Calculations on monoclinic LaY2ScTe4 (lanthanum yttrium scandium telluride) (P2/m, no. 10) with r2SCAN+rVV10 yield a wavelength of the dip in R(λ) of 490 nm and a reflectance R(λ_dip) of 10 %.

With r2SCAN meta-GGA, we obtain for cubic Ta-Ni-Pt compound TaNi4Pt (F-43m, no. 216) a wavelength of the dip in R(λ) of 510 nm and a reflectance R(λ_dip) of 53 %.

Calculations on rhombohedral SrLaSe2 (strontium lanthanum selenide) (R-3m, no. 166) with r2SCAN+rVV10 yield a wavelength of the dip in R(λ) of 490 nm and a reflectance R(λ_dip) of 9 %.

With r2SCAN meta-GGA, we obtain for TaNb2Rh5 (Pbam) a wavelength of the dip in R(λ) of 560 nm and a reflectance R(λ_dip) of 56 %.

Calculations on tetragonal Mg-W-Pd compound Mg3WPd12 (P4/mmm, no. 123) with r2SCAN meta-GGA yield a wavelength of the dip in R(λ) of 520 nm and a reflectance R(λ_dip) of 56 %.

With r2SCAN meta-GGA, we obtain for cubic Ir-Ga compound Ir3Ga7 (Im-3m, no. 229) a wavelength of the dip in R(λ) of 550 nm and a reflectance R(λ_dip) of 28 %.

With r2SCAN meta-GGA, we obtain for orthorhombic TiVSi (titanium vanadium silicide) (Pnma, no. 62) a wavelength of the dip in R(λ) of 450 nm and a reflectance R(λ_dip) of 49 %.

Calculations on orthorhombic Sc-Pd-Pt compound Sc5PdPt2 (Pbam, no. 55) with r2SCAN meta-GGA yield a wavelength of the dip in R(λ) of 440 nm and a reflectance R(λ_dip) of 35 %.

With r2SCAN meta-GGA, we obtain for hexagonal La-Pd-In compound LaPd2In3 (P6/mmm, no. 191) a wavelength of the dip in R(λ) of 500 nm and a reflectance R(λ_dip) of 39 %.

With r2SCAN meta-GGA, we obtain for cubic Yb-Ag compound YbAg (Pm-3m, no. 221) a wavelength of the dip in R(λ) of 600 nm and a reflectance R(λ_dip) of 49 %.

With r2SCAN meta-GGA, we obtain for RhH (Fm-3m) a wavelength of the dip in R(λ) of 430 nm and a reflectance R(λ_dip) of 46 %.

With r2SCAN meta-GGA, we obtain for Ta2Pt9In (P4/mmm) a wavelength of the dip in R(λ) of 730 nm and a reflectance R(λ_dip) of 52 %.

Calculations on Li3Pd2Ga3 (R3m) with r2SCAN meta-GGA yield a wavelength of the dip in R(λ) of 410 nm and a reflectance R(λ_dip) of 40 %.

With r2SCAN meta-GGA, we obtain for orthorhombic Hf-Mo compound HfMo (Imma, no. 74) a wavelength of the dip in R(λ) of 610 nm and a reflectance R(λ_dip) of 49 %.

Calculations on tetragonal Hf-Rh-Au compound Hf2Rh2Au (P4/mbm, no. 127) with r2SCAN meta-GGA yield a wavelength of the dip in R(λ) of 400 nm and a reflectance R(λ_dip) of 43 %.

Calculations on Zr3Pt (Pm-3n) with r2SCAN meta-GGA yield a wavelength of the dip in R(λ) of 430 nm and a reflectance R(λ_dip) of 58 %.